Crystal, Symmetry, Case, Functional, Result
Sc2GaIn3N6, #12, -, PBEsol, total (electronic + ionic) dielectric constant 50.9
CdZn5S6, #156, "neutral lithium interstitial defect, 36-atom host supercell, chemical potentials taken from the elemental phases", SevenNet-l3i5 (machine-learned potential), defect formation enthalpy ΔHf -0.57 eV